formula	space group	method	remark	energy of mixing ΔE<sub>mix</sub> (reference states: AuZn and AuMg, both in space group Pm-3m) [meV atom⁻¹]
ZnMg<sub>2</sub>Au<sub>3</sub>	P-3m1	PBE	doubtful: it includes the strain energy of another functional's geometry	-5.157